Simulation summary

According to rev-vdW-DF2, the reaction Al(N(CH3)2)2(hfac)* → Al(N(CH3)2)(hfac)* + N(CH3)2* on Al/Cu-terminated η2-CuAl(001) (axes b < c < a) (hfac: hexafluoroacetylacetonate) has an Al-N bond length in the transition state (breaking bond) of 2.62 Å, a ν‡ (magnitude of the imaginary frequency, fixed slab) of 92 cm-1, a net atomic Bader charges summed over the adsorbate in the transition state of -1.91 e and a ZPE correction to the forward barrier of -0.01 eV.